Within LDA, a neutral Ta vacancy (site 3 of 3) in Hf3Ta3NbC7 [P1] (28-atom cell, from the pure elements) (remark: doubtful: it includes the strain energy of another functional's geometry) is found to have a formation energy of 6.89 eV. Te2Zr [C2/m] was studied in PBEsol, where its volume equals 25.7 Å³ per atom. Within HSE06, a (10-11)-oriented surface of Rh6Ta7 [R-3m] (13.3 Å film) is found to have a calculated band gap of 0.00 eV. A (0 1 0)-oriented surface of Au3BiSn2 [P21/m] (8.4 Å film) was studied in LDA, where its density of states within about 0.2 eV of the Fermi level equals 0.413 states/eV per atom. Within GAM, Pb substituting for In in InSn3 [I4/mmm] (1 in 8) (remark: doubtful) is found to have a substitution energy of 0.08 eV. Within r2SCAN, a neutral Au vacancy (next to 6 Au, 4 Ni and 4 Zn) in NiAu4Zn3 [P4/mmm] (32-atom cell) is found to have a mean outward shift of the defect site's first shell of neighbours of -0.090 Å and a largest shift of a host atom of 0.200 Å. Within PBEsol, La2O5Sr2 [Cmce] is found to have a shear modulus (Hill average) of 47.67 GPa, a Young's modulus (Hill average) of 125.0 GPa, a Poisson's ratio (Hill average) of 0.312, a longitudinal speed of sound in a polycrystal of 5.243 km/s and a transverse speed of sound in a polycrystal of 2.743 km/s. A neutral Au-site vacancy in AuCu4Zr [F-43m] (24-atom cell, from the pure elements) was studied in MACE-MPA-0 (machine-learned potential), where its formation energy equals 2.44 eV. Ta substituting for Ti in Si2Ti [C2/c] (1 in 10) was studied in r2SCAN, where its density of states within about 0.4 eV of the Fermi level equals 0.284 states/eV per atom. Bi2Ge4NbO12Ta [P1] was studied in SevenNet-0 (machine-learned potential) (remark: doubtful: it includes the strain energy of another functional's geometry), where its energy of mixing from Ge2BiNbO6 and Ge2BiTaO6 in the R3 structure equals 1.155 meV/atom. Within HSE06, a (1 0 0)-oriented surface of GeIn2N4Zn [I-42m] (4.8 Å film) (remark: doubtful: it includes the strain energy of another functional's geometry) is found to have a surface energy of 2.60 J/m². Within PBEsol, Co5PdV4 [Cm] is found to have a net magnetic moment of 0.03 μB per atom. Within MACE-MPA-0 (machine-learned potential), Te substituting for Sb in BaKSb [F-43m] (1 in 8) is found to have a substitution energy of -1.39 eV. Se4SnTi [C2/m] was studied in LDA, where its density of states within about 0.4 eV of the Fermi level equals 0.446 states/eV per atom. Within r2SCAN, a (0001)-oriented surface of Nb2W5 [R-3m] (6.4 Å film) is found to have a mean distance to the nearest neighbour of 2.653 Å, a distance between the film's outermost nuclei of 5.108 Å and a shortest distance between two atoms of 2.554 Å. Within HSE06, a (0 1 0)-oriented surface of double perovskite Ca2O6SbSc (5.6 Å film) is found to have an ionization potential of 6.47 eV. Ru3Sb2Ti2 [R3m] was studied in HSE06, where its calculated smallest direct gap equals 1.418 eV. Cr2Mg2O7 [C2/m] was studied in r2SCAN, where its net magnetic moment equals 0.18 μB per atom. Within N12, Mg6SSe5 [C2/m] is found to have a shear modulus (Hill average) of 46.31 GPa, a Young's modulus (Hill average) of 112.8 GPa, a Poisson's ratio (Hill average) of 0.217, a longitudinal speed of sound in a polycrystal of 5.598 km/s, a transverse speed of sound in a polycrystal of 3.365 km/s and an elastic Debye temperature of 412.5 K. A freestanding sheet of AtHfN [Pmmn] (1 layer) was studied in sX-LDA, where its calculated smallest direct gap equals 1.602 eV. Within HISS, Cd4HgSeTe4 [Cm] is found to have a calculated band gap of 1.33 eV. Cr substituting for Ta in WC-type NTa (1 in 18) was studied in r2SCAN, where its density of states within about 0.4 eV of the Fermi level equals 0.142 states/eV per atom. A neutral Pt-site vacancy in Al2LaPtRh [P4/nmm] (30-atom cell, from the pure elements) was studied in MS-B86bl (remark: doubtful: it includes the strain energy of another functional's geometry), where its formation energy equals 3.40 eV. A neutral C interstitial defect in Mg5Y [R32] (24-atom cell, Mg-rich) was studied in LAK (remark: doubtful: it includes the strain energy of another functional's geometry), where its formation energy equals 0.66 eV.